r2SCAN+rVV10 run on AgSbP₂S₆ (P-1, No. 2) finished: cV(298 K) = 0.446 kJ/(kg K)
r²SCAN run on Ca2BiH (P4/nmm) finished: cV(298 K) = 0.277 kJ/(kg K)
r²SCAN run on Cs₃B₆H₁₂Se₄Br (P6₃mc, No. 186) finished: cV(298 K) = 0.403 kJ/(kg K)
r2SCAN+rVV10 run on TlAgThSe3 (Cmcm) finished: cV(298 K) = 0.187 kJ/(kg K)
r2SCAN+rVV10 run on Ag₃CuI₄ (I-42m, No. 121) finished: cV(298 K) = 0.219 kJ/(kg K)
r²SCAN run on K2(HF)4(HF2)F (P21/c) finished: cV(298 K) = 1.02 kJ/(kg K)
r²SCAN run on LuY7O12 (I212121) finished: cV(298 K) = 0.407 kJ/(kg K)
r2SCAN+rVV10 run on Sr₂AuSb (Fm-3m, No. 225) finished: cV(298 K) = 0.199 kJ/(kg K)
r2SCAN+U+rVV10 run on cesium hexachloromolybdate(IV) (Fm-3m, No. 225) finished: cV(298 K) = 0.370 kJ/(kg K)
r2SCAN+rVV10 run on CdIn₄P₄Se (R3m, No. 160) finished: cV(298 K) = 0.295 kJ/(kg K)
r2SCAN+rVV10 run on C₃H₅N₉ (P-1, No. 2) finished: cV(298 K) = 0.961 kJ/(kg K)
r²SCAN run on hafnium disulfide (P2₁/m, No. 11) finished: cV(298 K) = 0.278 kJ/(kg K)
r²SCAN run on BeSiP₂ (I-42d, No. 122) finished: cV(298 K) = 0.750 kJ/(kg K)
r2SCAN+U run on Na2MnCl4 (Pbam) finished: cV(298 K) = 0.686 kJ/(kg K)
r²SCAN run on LuCuO3 (Pnma) finished: cV(298 K) = 0.338 kJ/(kg K)
r²SCAN run on Sr₃LaRhO₆ (R-3c, No. 167) finished: cV(298 K) = 0.387 kJ/(kg K)
r2SCAN+U run on Ba₂Fe(BO₃)₂ (P-1, No. 2) finished: cV(298 K) = 0.429 kJ/(kg K)
r2SCAN+rVV10 run on Cs2Ge2S5 (C2/c) finished: cV(298 K) = 0.357 kJ/(kg K)
r²SCAN run on CuZnGaSe3 (Cm) finished: cV(298 K) = 0.325 kJ/(kg K)
r2SCAN+rVV10 run on CdS₂O₃·2H₂O (P2₁/c, No. 14) finished: cV(298 K) = 0.682 kJ/(kg K)
r2SCAN+rVV10 run on europium(II) iodide (Pnma, No. 62) finished: cV(298 K) = 0.182 kJ/(kg K)
r²SCAN run on BaSrGeO4 (P212121) finished: cV(298 K) = 0.392 kJ/(kg K)
r2SCAN+rVV10 run on Bi₂ZnF₁₂ (P-1, No. 2) finished: cV(298 K) = 0.443 kJ/(kg K)
r2SCAN+U run on CoPdF6 (R-3) finished: cV(298 K) = 0.584 kJ/(kg K)
r²SCAN run on RbZnBP₂O₈ (P-1, No. 2) finished: cV(298 K) = 0.573 kJ/(kg K)
r²SCAN run on CaAlSiH (P3m1, No. 156) finished: cV(298 K) = 0.752 kJ/(kg K)
r2SCAN+rVV10 run on antimony trisulfide (P-1, No. 2) finished: cV(298 K) = 0.338 kJ/(kg K)
r2SCAN+rVV10 run on C₇H₇NO₆Zn (C2/c, No. 15) finished: cV(298 K) = 0.912 kJ/(kg K)
r2SCAN+rVV10 run on CaMg2Bi2 (P-3m1) finished: cV(298 K) = 0.235 kJ/(kg K)
r²SCAN run on InAl₂F₉ (P321, No. 150) finished: cV(298 K) = 0.685 kJ/(kg K)
r2SCAN+U run on SrVSi₂O₆ (C2/c, No. 15) finished: cV(298 K) = 0.581 kJ/(kg K)
r²SCAN run on Ge₂P₂S₆ (P2₁/c, No. 14) finished: cV(298 K) = 0.538 kJ/(kg K)